Simulation summary

Task: estimate the ωB97X-D3(BJ) result for the saddle point for the gas-phase VOCl3 + N2H4 → VO(NH2NH)Cl2 + HCl protonolysis reaction (singlet PES).
Answer: bond-forming H···Cl distance 1.95 Å and Mayer bond index for the forming H-Cl bond 0.27

Q: What does ωB97X-D3(BJ) give for the TS for gas-phase protolytic ligand exchange between SnCl4 and (CH3)3CNH2 forming Sn((CH3)3CNH)Cl3 with release of HCl (singlet PES)?
A: The bond-forming H···Cl distance is 1.47 Å and the Mayer bond index for the forming H-Cl bond is 0.68.

Task: estimate the ωB97X-D3(BJ) result for the transition state of the gas-phase protolysis SiCl3I + HI → SiCl2I2 + HCl (singlet path).
Answer: bond-forming H···Cl distance 1.42 Å and Mayer bond index for the forming H-Cl bond 0.63